DFT results

Compound & Method & Remark & Result \\
\hline
single Fe adatom at a close-packed step of Mo(110) & transition-state theory on r²SCAN+rVV10 & this method missed its lab check on barriers; the slab's magnetism may be an artefact & hop frequency per pathway on the terrace at 25 °C 160000 s⁻¹; hop frequency per pathway on the terrace at 100 °C 4.2e+06 s⁻¹; hop frequency per pathway on the terrace at 250 °C 1.7e+08 s⁻¹; hop frequency per pathway on the terrace at 400 °C 1.4e+09 s⁻¹ \\
isolated Sn adatom on Os(0001) at an A step (square microfacet) & transition-state theory on PBEsol with r²SCAN+rVV10's prefactor & the same calculation in r2SCAN+rVV10 missed its lab check on barriers; only a scale, as the barrier is under 3 kT & hop frequency per pathway on the terrace at 250 °C 1.1e+11 s⁻¹; hop frequency per pathway on the terrace at 400 °C 1.9e+11 s⁻¹ \\